When Ag in an interstitial position in baddeleyite-type hafnium(IV) oxide (net magnetization 0 μB (q = +1), 1 μB (q = 0)) is calculated with HSE06 (remark: one charge is never the lowest (negative U); from an extrapolated curve; such barriers missed their lab check, and real ones can be far lower), the classical capture barrier from the configuration-coordinate curves (electron capture at charge +1) is 0.01 eV and the Marcus capture barrier (electron capture at charge +1) is 0.02 eV.